First-principles data

## AuSb [Fm3̄m]
r2SCAN meta-GGA results
atomic volume: 23 Å3/atom

## YAu4In [P4/mmm]
r2SCAN meta-GGA results
EFG Vzz (Y): -3.64 ×10²¹ V/m²
asymmetry parameter of the electric field gradient at Y: 0.09
EFG Vzz (In): -4.60 ×10²¹ V/m²
asymmetry parameter of the electric field gradient at In: 0.06
magnitude of the In quadrupole coupling constant: 85.9 MHz
highest zero-field quadrupole resonance frequency of the In nuclei: 14.3 MHz

## Rb2Li2TeSe [P4mm]
HSE06 hybrid DFT results
calculated minimum direct band gap: 3.19 eV
bandgap calculated with spin–orbit coupling (SOC): 2.91 eV
calculated minimum vertical band gap in the presence of SOC: 2.96 eV

## La₃Rh₂Ga₃ [P6̄2m]
r2SCAN meta-GGA results
occupation n_4s per Ga atom: 1.3
normalized first moment of the occupied Ga 4s projected density of states about EF: -6.23 eV
occupation n_4p per Ga atom: 1.9
normalized first moment of the occupied Ga 4p projected density of states about EF: -1.81 eV

## Ag₅Al [Cm]
r2SCAN meta-GGA results
occupation n_4d per Ag atom: 9.8
normalized first moment of the occupied Ag 4d projected density of states about EF: -5.03 eV
occupation n_3p per Al atom: 2.6
normalized first moment of the occupied Al 3p projected density of states about EF: -3.61 eV

## Na₃CeCr₂Se₆ [C2/m]
r2SCAN meta-GGA results
normalized first moment of the occupied Se 4p projected density of states about EF: -3.22 eV

## MgZnPo₂ [I4̄2d]
r²SCAN+rVV10 results
energy above hull (E_hull): 15 meV atom⁻¹
atomization energy per atom: 2.58 eV/atom
calculated density: 6.25 g/cm^3
heat of formation with spin-orbit effects included: -0.384 eV/atom

## La₂Rh₅Ga₂Sn [P4/mbm]
r2SCAN meta-GGA results
lightness (L*): 76
a*: 0.00
CIE 1976 b* coordinate: 9
C*: 9

## Li₂SiF₆ [P321]
r2SCAN meta-GGA results
me* in the ab plane: 0.66 m_e
electron mass parallel to the c-axis: 0.68 m_e

## Na₂CuRhCl₆ [R3]
HSE06 hybrid DFT results
calculated band gap Eg: 1.9 eV

## Sr₂CrNpO₆ [P1̄], Np-237 Moessbauer spectrometry
r2SCAN meta-GGA results
Np isomer shift δ (vs. NpAl₂): -39 mm/s

## ScHfFeRh [P4mm]
r2SCAN meta-GGA results
N_3d(EF) of Sc in states/(eV·Sc atom): 0.14
N_5d(EF) of Hf in states/(eV·Hf atom): 0.15
N_3d(EF) of Fe in states/(eV·Fe atom): 0.37
N_4d(EF) of Rh in states/(eV·Rh atom): 0.18

## V₄GaAsN₂ [P6̄m2]
r2SCAN meta-GGA results
magnetisation μ0M: 0.050 T
spin polarization at the Fermi level: -7 %

## Cs₅S₂I [I4/mcm]
r²SCAN+rVV10 results
atomic volume: 43 Å3/atom

## La(CN2)F [P21/m]
r2SCAN meta-GGA results
energy above hull (E_hull): 0.0 meV atom⁻¹
atomization energy per atom: 6.29 eV/atom
calculated density: 4.88 g/cm^3

## Nb₄Rh₃Ir [Pmmm]
r2SCAN meta-GGA results
occupation n_4d per Nb atom: 4.1
normalized first moment of the occupied Nb 4d projected density of states about EF: -2.53 eV
occupation n_4d per Rh atom: 8.2
normalized first moment of the occupied Rh 4d projected density of states about EF: -2.96 eV
occupation n_5d per Ir atom: 7.9
normalized first moment of the occupied Ir 5d projected density of states about EF: -3.31 eV